First-principles data

Formula, System, Method, Remark, Result
4H-carborundum, "F interstitial defect, polytype 4H, total charge Q = -1", r²SCAN, such values missed their lab check, "initial-state C 1s core-level binding energy shift relative to the pristine crystal, averaged over 3 atoms at 2.3 Å from the defect center (lower value of 2 inequivalent site types at that distance) -0.81 eV; C 1s BE(defective) − BE(pristine), initial state only, 3-atom mean for the higher-valued of 2 kinds of site at 2.3 Å from the defect centre -0.55 eV"
diamond (carbon), "complex formed by a substitutional As dopant and a substitutional B dopant, defect charge of 0", r²SCAN, such values missed their lab check, "initial-state C 1s core-level binding-energy shift relative to the perfect crystal, averaged over 3 atoms 1.9 Å from the defect center -1.17 eV; initial-state C 1s core-level binding-energy shift relative to the perfect crystal, averaged over 3 atoms 2.2 Å from the defect center -0.19 eV; initial-state C 1s core-level binding-energy shift relative to the perfect crystal, averaged over 5 atoms 2.6 Å from the defect center -0.06 eV; initial-state C 1s core-level binding-energy shift relative to the perfect crystal, averaged over 3 atoms 3.1 Å from the defect center -0.27 eV; initial-state C 1s core-level binding-energy shift relative to the perfect crystal, averaged over 3 atoms 3.4 Å from the defect center 0.29 eV"